Calculations on the reaction B2* → 2 B* on Al/Ir-terminated IrAl(110) with r²SCAN+rVV10//rev-vdW-DF2 (remark: the same calculation in rev-vdW-DF2 missed its lab check) yield an activation energy (Ea) relative to the adsorbed reactant state of 1.25 eV.
With HISS, we obtain for interstitial H near the interface of SiO2 on the polar faces of GaN (4.8 Å into the GaN from interface 2, the N face, (000-1), of GaN against SiO2, bonded to 1 N at charge +1, bonded to 3 Ga at charge -1, Fermi level at the VBM of GaN, against H2 molecules) (remark: one site in one model; not checked against measurements) a formation energy, charge state +1 of -1.17 eV, a formation energy, charge state 0 of 3.12 eV and a formation energy, charge state -1 of 5.37 eV.
With rev-vdW-DF2//r²SCAN+rVV10, we obtain for HF-adsorbed hydroxylated m-ZrO2 (001) surface, 7.5 bridging OH groups/nm² (coverage 0.93 per nm², reacted: split into F (on Zr) and H (on O), 1 F-H bond opened) (remark: not checked against measurements; other products may be lower) a reactive chemisorption energy, gas-phase reference (negative = exothermic) of -1.35 eV.
Calculations on gaseous BMe(NEtMe)⁻ (singlet, anion of: (ethylmethylamido)(methyl)boron) with ωB97X-D3(BJ) (remark: more diffuse functions might bind the anion more; the ion is at best metastable) yield a zero-point energy of 4.053 eV.